Calculated properties

NiPdZn5 (P4/mmm, #123)
functional: optPBE-vdW
density of states N(E) averaged over approximately EF ± 0.4 eV: 0.357 states/eV per atom

Nb5S2 (I4/mmm), (110) surface, 4.7 Å film
functional: BLYP
work function: 3.42 eV

LaPt3Sb (I4mm, #107)
functional: DFT (PBEsol)
K0: 141 GPa

BeZnS2, (010) film, about 12 Å thick ({10-10} on the underlying hexagonal axes)
functional: DFT (r2SCAN)
ionization energy: 6.22 eV

CrHO2 (Cc, #9), neutral oxygen self-interstitial, 32-atom cell, chemical potentials of the pure elements
functional: DFT (PBEsol)
remark: doubtful: it relaxed to a cell whose proportions differ from the given one's by over 8%
energy of formation: 3.09 eV

HfMoNb2 (P4/mmm, #123), vanadium atom occupying a niobium lattice site, 1/16 substitution
functional: DFT (r2SCAN)
substitution energy: 0.25 eV

Ta4W (I4/m), (100) surface, 3.6 Å film
functional: r2SCAN+SOC
density of states N(E) averaged over approximately EF ± 0.2 eV: 1.320 states/eV per atom

SrIn2Bi (Pmmn)
functional: r2SCAN+SOC
density of states N(E) averaged over approximately EF ± 0.2 eV: 0.364 states/eV per atom